First-principles data

Formula; Symmetry; Case; Functional; Remark; Result
aqueous-phase ring-opening Si–O cleavage by HF at the SiF2-O linkage of SiF2O(SiH2O)2 (a cluster model of strained SiO2); -; explicit solvation by 3 further H2O, 1 mol dm⁻³ etchant, by an associative mechanism; ωB97M-V/SMD//B3LYP-D4; "this method missed its lab check; the change with temperature is unreliable"; "ΔG‡ at 80 °C (maximum rise in G from the reactants or any prior minimum) 50.9 kJ mol⁻¹; log10 k (Eyring, per bond, k in s⁻¹, 80 °C, 1 M etchant) 5.3"
Co2 on θ-TaN(0001) terminated by a full NH layer in place of the next N; -; unreacted adsorbed state; RPBE; "the same calculation in r2SCAN+rVV10 missed its lab check; rests on an intact structure that is metastable against reacting with the surface; an idealized termination"; energy of the heaped or upright form less the flat-lying form -0.93 eV
hydrogen interstitial (H_i) in a-In-Ga-Zn-O with In:Ga:Zn = 5:1:3; -; charge state -1, H forms a hydroxyl on an O with two In neighbours (2.20, 2.21 Å) and one Zn (2.38 Å), nearest other O 2.15 Å from H; r2SCAN; "a learned potential made the glass; this method's wavenumbers just missed their lab check"; "harmonic ν(O-H) 3741 cm^-1; O–H bond distance 0.965 angstrom; Bader atomic charge of H 0.56 e"
Ir(111)-(2×2) with 0.25 ML of O in fcc sites; -; "surface Ir atom (bonded to 9 Ir, and to C of the adsorbate; 1.2 Å below the adsorbate-free surface's top heavy atom) beside the adsorbed product of the step RuCp2 → Ru(C5H5)* + C5H5*, surface coverage 0.98 nm⁻²"; RPBE ΔSCF on r2SCAN+rVV10 geometries; "its lab check passed, but had no case like this; the product may have lower forms"; "binding energy of the Ir 4f7/2 photoemission line (zero at the Fermi level, calibrated using one measured line) 60.57 eV; Ir 4f7/2 BE shift from the substrate signal -0.24 eV"
Li and Ti co-doped wurtzite GaN (12.5% and 25% of cation sites, respectively); -; stress-free, Ga30Ti12Li6N48 SQS supercell, one configuration; HSE06; the same calculation in r2SCAN+rVV10 missed its lab check; "ε_∞ perpendicular to c 5.61; electronic contribution-only relative permittivity ε_∞,33, 3 ∥ c 5.90"
an extra Cu atom in amorphous Al2SiO5; -; charge 0, mean over cells; r2SCAN+rVV10 on r2SCAN geometries; "not checked against measurements; a learned potential made the glass; charge or spin leaves the guest in some cells"; energy barrier to migrate 10 Å from the most stable site 1.34 eV
α-cristobalite SiO2(101) with a single-silanol density of 4.9 nm⁻²; -; "band of the bend of OH bonded to Si (mixed with the rock of CH3 bonded to C; the highest in wavenumber of 3 such; one mode per cell) at the reacting site after the step O-H* + Mo(NtBu)2(NMe2)2 → O-Mo(NtBu)2(NMe2)* + HNMe2, cell covering 1.6 square nanometres"; rev-vdW-DF2; "such values missed their lab check in r2SCAN+rVV10; the product may have lower forms"; harmonic vibrational wavenumber ν̃ 1024 cm^-1
amorphous-phase InGaZnO4; -; "O atom (bonded to 2 In and 1 Zn; 2.88 Å from the defect) at an O vacancy holding one H (charge +1; as H on metal; the missing O was bonded to 2 In and 2 Zn; nearest metals Zn at 1.9 Å, In at 2.0 Å, In at 2.4 Å, Zn at 2.5 Å and Zn at 3.8 Å)"; HSE06 on r2SCAN geometries; "such values missed their lab check; a learned potential made the glass"; ¹⁷O quadrupolar coupling constant C_Q 3.93 MHz
polar orthorhombic (Pca21) ZrO2; -; (011) film at +3% biaxial strain; r2SCAN; not checked against measurements; "ε_r^S (static, mean) 30.4; static dielectric constant perpendicular to the film plane at constant strain 31.5; direction-averaged optical permittivity 4.99; static k value along the long a-axis at fixed strain 22.7; static dielectric constant along b at fixed strain 33.5; polar-axis (c) static dielectric constant, strain-clamped 35.2"
gas-phase dissociative ionization e⁻ + ZrCl3(OtBu) → ZrCl3⁺ + OtBu + 2 e⁻; -; -; PBE0-D3(BJ)//ωB97X-D3(BJ); not checked against measurements; E_th (thermochemical, 0 K) 12.83 eV
Ru(0001)-supported Ag4 cluster; -; unreacted adsorbed state; PBEsol; the same calculation in r2SCAN+rVV10 missed its lab check; energy of the heaped or upright form less the flat-lying form 0.88 eV
monoclinic HfO2; -; interstitial P, in the lowest-energy configuration along its migration path; HSE06; not checked against measurements; "algebraically smallest eigenvalue of P_ij, the elastic dipole tensor, in the -1 charge state with E_F at the valence-band edge (positive if the crystal expands) 2.6 eV; intermediate principal value of the force dipole tensor (elastic dipole, positive for dilation of the crystal) in the -1 charge state, E_F at the valence band top 14.4 eV; largest eigenvalue of the defect force-dipole tensor at charge -1, with the Fermi level at the valence band edge (positive when the defect expands the lattice) 26.0 eV"
gas-phase dissociation nHexNH2 → CH3CH2CH2CH2CH2CH2 + NH2; -; parent molecule: hexylamine; CCSD(T)//ωB97X-D3(BJ); not checked against measurements; ΔE_diss(0 K) 3.60 eV
ferroelectric LiTaO3; R3c; Zn substituting for Li; HSE06; -; "nearest-neighbor Zn-O distance (charge state +1) 2.01 angstrom; Δr(Zn) from the lattice site, q = +1 0.04 angstrom; nearest-neighbor Zn-O distance (charge state 0) 1.99 angstrom; Δr(Zn) from the lattice site, q = 0 0.04 angstrom"
polar o-HfO2 with 3.12% of the cations replaced by Ca and 1.56% of the O sites left vacant as compensation; -; (111) thin film, 0% epitaxial strain, one Hf31CaO63 SQS supercell, lowest unconstrained path found for ferroelectric switching of 32 f.u.; HSE06 on r2SCAN+rVV10 geometries; not checked against measurements; polarization switching barrier 51.0 meV per formula unit
Si(100)-(2×1), with one H on each dimer atom; -; reaction MoO2Cl2 → MoOCl2* + O*, 1.18 nm² cell; optB88-vdW//r2SCAN+rVV10; "r2SCAN+rVV10 missed its lab check on barriers; a spin crossing wasn't calculated; a structure isn't fully relaxed; the path was followed in a higher electronic state"; apparent barrier (transition state vs. separated reactants) 0.60 eV
amorphous In-Ga-Zn-O (In:Ga:Zn = 10:1:1); -; "O atom (bonded to 4 In; 2.78 Å from the defect) at an O vacancy (charge 0; the missing O was bonded to 3 In; nearest metals In at 1.9 Å, In at 2.0 Å, In at 2.3 Å, In at 3.5 Å and In at 3.8 Å)"; r2SCAN; "such values missed their lab check; a learned potential made the glass; it may ionize in a larger cell"; "¹⁷O quadrupolar coupling constant C_Q -2.28 MHz; EFG tensor asymmetry 0.76"
the reaction star-C4* → CCC* + C* on Mo(110); -; star-C4: three bare carbon atoms around a fourth; harmonic transition-state theory on rev-vdW-DF2; this method missed its lab check on barriers; "log10 of the rate constant of the forward reaction in s⁻¹ at 200 °C 10.3; log10 of the rate constant of the forward reaction in s⁻¹ at 300 °C 10.8; log10 of the rate constant of the forward reaction in s⁻¹ at 400 °C 11.2; lg(k_rev/s⁻¹) at 300 °C, site-normalised, unit coverages -3.2"
bare RuAl(110); -; "surface Ru atom (bonded to 6 Al and 4 Ru, and to Cl of the adsorbate; 0.2 Å above the adsorbate-free surface's top heavy atom; one of 4 alike) beside intact adsorbed HfCl4, coverage 1.00 per nm²"; r2SCAN+rVV10; at best metastable, as a reacted form is lower; "shortest Ru–Al bond 2.54 angstrom; maximum bond distance r_max(Ru–Al) 2.69 angstrom; lower end of the Ru–Ru bond-length range 2.99 angstrom; length of the longest ruthenium–ruthenium bond 3.11 angstrom; length of the Ru-Cl bond to the adsorbed species 2.50 angstrom"
non-crystalline Al2O3 layer over a non-crystalline Si3N4 underlayer; -; model's 4 N atoms bonded to two Al and two Si in the amorphous Si3N4 in a stack; PBEsol on HSE06 geometries; "atoms' shifts narrowly missed their lab check; one small model of the interface"; "mean initial-state N 1s binding energy shift relative to the average in the amorphous Si3N4 interior 0.58 eV; minimum initial-state N 1s core-level shift relative to the mean line inside the amorphous Si3N4 0.08 eV; maximum N 1s binding-energy shift in the initial-state approximation, referenced to the mean in the amorphous Si3N4 interior 1.04 eV"
the gas-phase dissociative ionization e⁻ + V(O)H2 → V(O)H⁺ + H + 2 e⁻; -; -; PBE0-D3(BJ)//ωB97X-D3(BJ); not checked against measurements; E_th (thermochemical, 0 K) 10.54 eV
gas-phase reaction MgCp2(py) → MgCp2 + pyridine; -; py: pyridine; PBE0-D3(BJ); not checked against measurements; "BDE at 298 K 38.3 kJ mol⁻¹; ΔS(298 K, 1 bar) for the reaction 144 J/(mol K)"
polar orthorhombic (Pca21) HfO2 with 50% Zr on the cation sites, the dopants filling adjacent cation planes in turn, normal to the a axis; -; no applied stress or strain, modeled with a Hf16Zr16O64 cell; r2SCAN+rVV10; -; "cell parameter a 5.251 angstrom; b 5.039 angstrom; c-axis lattice parameter 5.062 angstrom"
gas-phase reaction NH3 + SiH(OSiH3)3 → H2 + Si(NH2)(OSiH3)3; -; "second reactant: a molecular model of a hydride; surface modeled: silica"; transition-state theory with Eckart tunneling on PBE0-D3(BJ)//ωB97X-D3(BJ); not checked against measurements; "log10 of the bimolecular rate constant in cm³/(molecule·s) at 100 °C (high-pressure limit) -31.9; log10 of the bimolecular rate constant in cm³/(molecule·s) at 200 °C (high-pressure limit) -28.1; log10 of the bimolecular rate constant in cm³/(molecule·s) at 300 °C (high-pressure limit) -25.5; log10 of the bimolecular rate constant in cm³/(molecule·s) at 400 °C (high-pressure limit) -23.7"
cubic CuIr2S4; -; r²SCAN geometry; r2SCAN + spin-orbit coupling; -; "G/A (ballistic) across (001) 0.267 ×10¹⁵ S/m²; G/A (ballistic) across (110) 0.281 ×10¹⁵ S/m²; G/A (ballistic) across (111) 0.284 ×10¹⁵ S/m²"
amorphous In-Ga-Zn oxide (In:Ga:Zn = 4:2:3); -; "In atom (bonded to 5 O and 1 H; to 5 O without the defect; 1.92 Å from the defect) at an O vacancy holding one H (charge +1; as H on metal; the missing O was bonded to 3 In and 1 Zn; nearest metals In at 1.9 Å, Zn at 2.0 Å, In at 2.5 Å, In at 3.1 Å and Zn at 3.5 Å)"; r2SCAN; "not checked against measurements; a learned potential made the glass; without the cell's charged background, about 0.2 eV higher per unit of positive charge; with the core hole its sign may differ"; "initial-state In 1s core-level shift (CLS) from the mean In binding energy in the defect-free film 0.53 eV; ΔE_B(In 1s, initial state) with respect to the same site in the defect-free cell 0.19 eV"
aqueous cleavage of the Ti-N bond of Ti(OOH)(OH)2-NHTi(OH)3 (a cluster model of titanium nitride in peroxide) by HF with H3O⁺; -; via initial addition of the incoming ligand to the metal, 1 M etchant as a preformed complex, 3 added explicit waters; ωB97M-V/SMD//B3LYP-D4; "this method missed its lab check; rough, as its top isn't a saddle; the metal has fewer neighbors than in many solids, so may react far more easily than its film; the metal may hold too few waters; ωB97M-V's barriers on metals are below measured ones; forms with a further bridge, which can be much lower, were left out"; "gas-phase electronic contribution to the activation free energy at 25 °C -44.2 kJ mol⁻¹; implicit solvation contribution to the free energy barrier at 25 °C 86.3 kJ mol⁻¹; ZPE contribution to ΔG‡ at 25 °C -11.8 kJ mol⁻¹; thermal enthalpy part of the Gibbs energy barrier at 25 °C 0.7 kJ mol⁻¹; −TΔS‡ at 25 °C -2.7 kJ mol⁻¹"
bare Cu(111); -; "reaction Ru(EtCp)2 → C14H17Ru* + H* (by C-H scission; Ru(EtCp)2 = bis(ethylcyclopentadienyl)ruthenium) at a full inhibitor layer of hexafluoroacetylacetone (enol) (bound by Hhfac → C5HO2F6* + ½ H2; 2.7 per nm²), less one molecule per cell,, 1.48 nm² cell, gas at 10 Pa"; transition-state theory on optB88-vdW//r2SCAN+rVV10; "not checked against measurements; an unconfirmed saddle; the inhibitors move aside, over an unknown barrier; with estimated vibrations"; "Arrhenius activation energy at 250 °C, relative to the adsorbed state 1.71 eV; log10 k_fwd (k_fwd in s⁻¹, adsorbed reactant) at 250 °C -2.6; log10(k_rev/s⁻¹) at 250 °C 3.0; log10 of the probability of reaction per gas-surface collision at 250 °C -7.3"
zincblende SiGe; -; interstitial Mn, chemically ordered alloy, total spin moment of 4 μ_B in the +1 charge state and 3 μ_B in the 0 charge state; HISS; "the spin is unsure; one charge would lose its carrier to a band; such values missed their lab check"; "vertical photoionisation energy for electron release from charge state 0 0.08 eV; photon energy of vertical emission on hole capture at charge 0, if radiative 1.27 eV"
TiSi2; Fddd; interstitial S, S kicks out one Si and occupies its site, S2 partial pressure of 1 bar, neglecting compound formation; r2SCAN; not checked against measurements; "base-10 logarithm of the solid solubility of sulfur at 100 °C in atoms per matrix atom -27.3; base-10 logarithm of the solid solubility of sulfur at 400 °C in atoms per matrix atom -17.3; base-10 logarithm of the solid solubility of sulfur at 800 °C in atoms per matrix atom -12.6"
HNCO adsorbed on hydroxylated α-Al2O3(0001) with 15.3 × 10¹⁴ bridging OH per cm²; -; not dissociated, surface concentration 0.73E14 cm-2; rev-vdW-DF2//r2SCAN+rVV10; not checked against measurements; adsorbate binding energy E_b (more negative = stronger binding) -0.62 eV
gaseous Nb(NH2)4; -; name: tetraamidoniobium; PBE0-D3(BJ)//ωB97X-D3(BJ); not checked against measurements; "ionization energy without geometry relaxation 6.30 eV; adiabatic ionization energy 5.61 eV"